Computed values

Crystal; Symmetry; Theory; Mg-site bond length averaged over the 6 nearest neighbours [Å]
CuMgS2; No. 12; DFT (PBEsol); 2.585
MnMgCl2Br2; C2/m; rVV10; 2.593
MgMnO2; No. 12; DFT (PBE); 2.131